1. Hf₂Au in I4/mmm, (001) slab, film thickness 17.3 Å: r2SCAN meta-GGA DOS within ~0.2 eV of EF 1.003 states/eV per atom
2. In2SeS in R3m, sheet, 3 layers: r2SCAN+D3(BJ) electron effective mass m* 0.19 mₑ
3. SnZnS2 in R3m, sheet, 1 layer: rev-vdW-DF2 (remark: doubtful) ionization potential 6.20 eV
4. Co₂GeSi in C2/m, (100) slab, film thickness 5.8 Å: DFT (PBE) DOS within ~0.2 eV of EF 0.790 states/eV per atom
5. SrBaPbF₆ in P3m1: DFT (PBEsol) B0 69 GPa
6. alpha-ZrSi, (001) slab, film thickness 5.3 Å: WC calculated energy band gap 0.00 eV; vs experimental value: bulk ZrSi (B27, Pnma): band gap 0 eV (metallic, no gap)
7. Ti6Ir7Al16 in Fm-3m: r2SCAN meta-GGA a 12.08 Å
8. Ni₇Ag in Fm3̄m: SevenNet-l3i5 (machine-learned potential) B0 202 GPa
9. InGaPAs in P3m1, point defect Zn_In, substituted fraction x = 1/9: DFT (PBEsol) (remark: doubtful) substitution energy 0.34 eV
10. monoclinic Cu₂SnS₃, (010) slab, film thickness 5.7 Å: DFT (PBEsol) E_surf 0.49 J m⁻²
11. MgHfTa₂O₈ in C2, point defect Hfᵢ⁰, 24 atoms/cell: DFT (PBE) max. displacement of host atoms 0.401 Å
12. Zn₅S₄Se in Cm: DFT (PBEsol) V/N 19.8 Å³ per atom
13. HfNi₂Si₂ in I4/mmm, (100) slab, film thickness 5.6 Å: r2SCAN meta-GGA DOS within ~0.2 eV of EF 0.688 states/eV per atom
14. orthorhombic Cu₂GeSe₃ in Imm2, (100) slab, film thickness 10.1 Å: DFT (PBE) (remark: doubtful) DOS within ~0.2 eV of EF 0.231 states/eV per atom
15. cubic AlF₃: AM05 calculated energy band gap 7.70 eV; vs experimental value: AlF3 (R-3c): band gap 11.0 eV (approximate value)
16. HfZrO4 in P-4m2: DFT (PBE) calculated largest spacing between adjacent energy levels near the Fermi level 4.235 eV, calculated electronic gap between occupied and empty levels 4.235 eV